Computed values

SiS$_{2}$ in P4$_{2}$/nmc, ultrathin sheet, 1 layer by r²SCAN+D3(BJ) => cleavage energy E$_{cl}$ 0.29 J m-2
RbC2N3, (100) film, about 9 Å thick by GGA-PBEsol => IP 6.27 eV
(10$\bar{1}$0)-oriented hcp Al surface, 14.8 Å film by MS2 => electron work function 4.22 eV; vs observed: Al (Fm-3m): work function 4.28 eV (clean metal electrode)
GeSi$_{2}$N$_{4}$ in P2$_{1}$/m by DFT-LDA => cell volume per atom 10.9 Å3/atom
SrTl in P4/mmm, under +2.4% of biaxial strain in the (001) plane by GGA-PBEsol => cell parameter a 4.121 Å, unit-cell edge length c 3.893 Å
Mg$_{2}$CdZn$_{3}$O$_{6}$ in Cm by SevenNet-l3i5 (machine-learned potential) => formation energy per atom -1.75 eV/atom
Hf$_{5}$TiN$_{6}$ in P4/mmm by r²SCAN => formation energy per atom -1.98 eV/atom
TiSiC2 in P3m1, neutral C vacancy (next to 3 Si and 1 Ti), under -1.5% of biaxial strain in the (0001) plane (on the ordered crystal's own axes), 32-atom cell, from the pure elements by SevenNet-0 (machine-learned potential) => formation energy E$_{f}$ 2.23 eV
In$_{8}$Te$_{2}$Se$_{5}$S in Pm, ultrathin sheet, 1 layer by PBE+D3(BJ) => average nearest-neighbor distance 2.665 Å, thickness excluding van der Waals radii 5.748 Å, cell parameter a 4.090 Å, lattice parameter b 14.09 Å
Zn$_{2}$SeTe in P2, $\mathrm{P_{Se}}$ center (site 1 of 2), 1 in 6 by PET-OMat-S+D3(BJ) (machine-learned potential) => ΔE$_{sub}$ 1.12 eV
TiO$_{2}$ in Pnma, $\mathrm{v_{O}}$[0] center (3-fold site), 24-atom cell, O-rich by r²SCAN (remark: doubtful: it includes the strain energy of another functional's geometry) => formation energy E$_{f}$ 5.56 eV
Ag, slab cut parallel to the (111) plane, about 10 Å thick, with Sn for the outermost Ag by GGA-PBEsol => theoretical energy band gap 0.00 eV
NiPt$_{3}$Si$_{4}$ in Pm, $\mathrm{As_{Si}}$ center (next to 1 Ni, 5 Pt and 2 Si), 25% As by r²SCAN+rVV10 => electronic density of states near the Fermi level (within about 0.4 eV) 0.314 states/eV per atom
(1 1 0)-oriented CrTi$_{3}$ZrN$_{5}$ surface in I4mm, 4.3 Å film by GGA-PBEsol => surface energy γ 1.41 J m-2
CrNiSe$_{2}$ in P$\bar{3}$m1, $\mathrm{Bi_{Se}}$ center, 1 in 18 by PET-OMat-S (machine-learned potential) => ΔE$_{sub}$ 1.57 eV
SnGeO4 in P21/c by r²SCAN (remark: doubtful: it includes the strain energy of another functional's geometry) => formation energy per atom -1.73 eV/atom
Fe2CoNi in P4/mmm by GGA-PBEsol => net spin moment 1.94 μB per atom
(1 0 0)-oriented Be$_{2}$Cd$_{3}$S$_{4}$Te surface in I$\bar{4}$m2, 3.9 Å film by PBE+D3(BJ) => EA 3.06 eV
(11$\bar{2}$0)-oriented Ni$_{2}$PAs surface in P$\bar{6}$m2, 3.5 Å film by r²SCAN (remark: doubtful: it includes the strain energy of another functional's geometry) => surface energy γ 0.66 J m-2
(1 0 0)-oriented Ga$_{2}$AlAs$_{3}$ surface in Imm2, 10.0 Å film by r²SCAN => IP 5.32 eV
(1 1 1)-oriented diamond-cubic Ge surface in Fd$\bar{3}$m, 9.8 Å film, hydrogen-capped by r²SCAN (remark: doubtful: it includes the strain energy of another functional's geometry) => E$_{surf}$ with the bulk solid and H$_{2}$ molecules as reference states 0.312 J m-2
NiSi$_{2}$ in P$\bar{3}$m1 by GGA-PBE => theoretical energy band gap 0.00 eV
Ti$_{4}$CoAlN$_{2}$ in P$\bar{6}$m2 by GGA-PBEsol => frequency of the lowest Γ-point optical mode (negative values denote imaginary frequencies) 80.46 cm-1
Y$_{2}$RhZn in P4/mmm, $\mathrm{v_{Rh}}$[0] center, 32-atom cell by GGA-PBE => electronic density of states near the Fermi level (within about 0.4 eV) 0.720 states/eV per atom